Calculated properties

compound & space group & system & functional & remark & result \\
\hline
AlN & - & Li incorporated on the Al sublattice & r2SCAN with HSE06 band edges + a polaron self-interaction correction & - & ZPL of the conduction-band-to-defect transition (initial charge state -1) 3.45 eV; lattice reorganization energy λ (e⁻ capture, initial q = -1) 0.79 eV; mean phonon energy E_ph for capture of an electron by the -1 charge state 76 meV; lower-bound Huang-Rhys factor for capture of an electron by the defect with charge -1 10.4; classical electron capture barrier ΔE_b (initial charge -1) 2.23 eV; spectral width of the emission at T = 300 K (e⁻ capture, initial q = -1) 0.61 eV \\
gaseous V(NMe2)3 & - & name: tris(dimethylamido)vanadium & PBE0-D3(BJ)//ωB97X-D3(BJ) & the singlet is spin-contaminated, so the true gap is probably about twice this & singlet–triplet electronic energy gap (E_S − E_T) 0.44 eV \\
cubic NiAl & Pm3̄m & - & RPBE on rescaled r2SCAN geometries & not checked against measurements & bulk Sharvin conductance per unit area in the [100] direction at 300 K 0.966 ×10¹⁵ S/m² \\
aqueous SiH₃-Cl + H2O reaction (Si–Cl cleavage assisted by HF) & - & 3 further explicit waters, etchant at 1 mol/L, associative path & ωB97M-V/SMD//B3LYP-D4 & this method missed its lab check; no saddle was found, so a constrained structure stands in for it & electronic energy of the Si–O bond-forming first transition state with respect to the separated reactants -14.8 kJ/mol \\
tetragonal (P42/nmc) HfO2 with B on 6.25% of the cation sites and compensating vacancies on 1.56% of the O sites & - & stress-free, one quasi-random Hf30B2O63 cell & r2SCAN+rVV10 & not checked against measurements; the tetragonal cell is distorted, and is tetragonal only on average & shortest pseudocubic lattice parameter 5.043 Å; intermediate pseudocubic lattice parameter 5.051 Å; maximum pseudocubic lattice parameter 5.176 Å \\
NH2 adsorbed on bare anatase TiO2(101) & - & coverage 0.86 per nm², intact & HSE06-D3//r2SCAN+rVV10 & not checked against measurements & energy of adsorption, negative when adsorption is favorable -1.05 eV \\
diamond cubic Si & Fd-3m & interstitial Rh, net spin 1 μB at charge 0 and 0 μB at charge -1 & HSE06 & - & ΔQ in the one-dimensional configuration coordinate diagram (0/-1) 4.41 amu^½ Å; largest atomic displacement between the 0 and -1 charge states 0.41 Å \\
ZrRe2 & P63/mmc & r2SCAN structure & r2SCAN + spin-orbit coupling + Boltzmann transport with a constant relaxation time & the same calculation in r2SCAN missed its lab check on Hall coefficients for a constant mean free path & ordinary low-field Hall coefficient R_H for B ∥ a at 295 K (negative for electrons) -0.907 ×10⁻¹⁰ m³/C; normal Hall coefficient at 295 K in a weak magnetic field parallel to c (negative for n-type conduction) 1.89 ×10⁻¹⁰ m³/C; orientation-averaged normal Hall coefficient at 295 K (low field, negative for n-type conduction) 0.027 ×10⁻¹⁰ m³/C \\
amorphous In-Ga-Zn oxide (In:Ga:Zn = 3:1:1) & - & In atom (bonded to 5 O at 2.05 to 2.29 Å), defect-free, quenched sample 4 & HSE06 on r2SCAN geometries & such values missed their lab check, which had only other elements; a learned potential made the glass & C_Q(¹¹⁵In) 257 MHz \\
the gas-phase dissociation SbMe⁻ → Sb⁻ + CH3 & - & - & ωB97M-V//ωB97X-D3(BJ) & not checked against measurements & 0 K dissociation energy 2.06 eV \\
two-atom system of uncharged Na and V in free space & - & lowest electronic state found, relative to the separate atoms & scalar-relativistic MP2 & not checked against measurements & interatomic potential at 1.6 Å 4.830 eV \\
CuCl adsorbed on Al-terminated θ-CuAl2(001) precovered with 3.4 CH3CH(CH2)CH3 per nm² & - & 1.46 nm² cell & optB88-vdW//rev-vdW-DF2 & the same calculation in rev-vdW-DF2 missed its lab check on clean surfaces; the surface itself rearranges; an adsorbed state may be short-lived & ΔΔE_ads vs. clean surface (positive = weaker binding) 0.03 eV \\